First-principles data

crystal, system, method, remark, ground-state intrinsic atomic orbital (IAO) charge on the germanium atom [e]
GeO₂/Ge(001) interface, Ge atom (bonded to 3 O at 1.75 to 1.76 Å and 1 Ge at 2.47 Å; 1.4 Å from the defect's centre; 1.0 Å into the amorphous GeO2 from the interface) at an O vacancy (charge 0; 0.1 Å into the amorphous GeO2 from the interface) in a stack, HSE06, one small model of the interface, 1.32
SiO₂/Si₀.₅Ge₀.₅(001) with the substrate at its relaxed lattice constant, Ge atom (bonded to 2 Si at 2.41 Å and 1 Ge at 2.47 Å; 0.0 Å from the defect's centre; 0.9 Å into the Si0.5Ge0.5 from the interface) at a Ge dangling bond (backed by two Si and one Ge) (charge 0; spin moment 1 μB; 0.9 Å into the Si0.5Ge0.5 from the interface) in a stack, HSE06, one small model of the interface; the alloy is an ordered stand-in, -0.11